DFT results

Q: What does RPBE give for a single Ti adatom at a close-packed step of fcc Co(100)?
A: The nearest-neighbour distance to Co at the foot of the step is 2.42 Å, the qB at the foot of the step is 1.03 e and the magnitude of the Hirshfeld spin moment at the step's foot is 1.15 μB.